Pb<sub>2</sub>CdSn<sub>3</sub>Se<sub>6</sub> [C2/m]; PBEsol; volume 26.5 Å³ per atom
ordered Ge<sub>0.25</sub>Si<sub>0.75</sub> [P3m1]; HSE06; calculated band gap 0.96 eV
Nb<sub>2</sub>Ru<sub>6</sub>B [Fm-3m]; SevenNet-0 (machine-learned potential); lowest optical phonon at the zone centre (negative if imaginary) 10.83 cm⁻¹
La<sub>3</sub>Al<sub>2</sub> [Immm]; SG4; volume 27.8 Å³ per atom
B4N3P [Cm], -1% biaxial strain in the (001) plane; r²SCAN; longest distance from N to its first shell of neighbours 1.703 Å; strain normal to the (001) plane 0.390 %
Cd<sub>3</sub>Zn<sub>2</sub>Se<sub>4</sub>Te [Cm]; PBEsol; mean electron mass 0.06 electron masses
ZrRuNiAl [F-43m]; PET-OMat-S (machine-learned potential); volume 15.0 Å³ per atom
TiNbAl<sub>6</sub> [C2/m]; HSE06; calculated band gap 0.00 eV
Al<sub>6</sub>PAs<sub>4</sub>Sb [Pmm2]; r²SCAN; volume 23.5 Å³ per atom
Na<sub>2</sub>TlInF<sub>6</sub> [R3]; HSE06+BSE; binding energy of the lowest direct exciton 1.284 eV; energy of the lowest bright exciton 4.184 eV; refractive index at 589 nm with excitons 1.741
Si<sub>7</sub>C [Pmm2], uniaxially strained by +1.2% along [010]; PET-MAD-S 1.6 (machine-learned potential); energy relative to the unstrained cell 1.270 meV/atom; uniaxial stress, positive in tension 2.065 GPa
AgFeI<sub>4</sub> [I-4]; AM05 (remark: not the ground state); elastic constant C44 7.18 GPa; largest spin moment on one atom 3.521 μB; Poisson's ratio (Hill average) 0.287; longitudinal speed of sound in a polycrystal 1.819 km/s; transverse speed of sound in a polycrystal 0.993 km/s; elastic Debye temperature 99.15 K